Simulation summary

PET-OMat-S (machine-learned potential) gives a scandium atom occupying a vanadium lattice site in Hf<sub>2</sub>VTiSi<sub>4</sub> (space group Pm, no. 6) (1 out of 4) a substitution energy of -0.9 eV.